Task: estimate the OFR2 result for B2MgS4 (I4/m).
Answer: electron effective mass 0.65 electron masses

Task: estimate the DFT-LDA result for Bi2C3N6 (R-3c) (remark: doubtful: it includes the strain energy of another functional's geometry).
Answer: formation energy 0.12 eV per atom

Task: estimate the r2SCAN meta-GGA result for SSeTeZn3(100) (Imm2) (6.1-Å-thick slab).
Answer: electron affinity 3.52 eV

Task: estimate the HISS result for CoMnS3(100) (P2_1/m) (11.3-Å-thick slab) (remark: doubtful).
Answer: work function 6.10 eV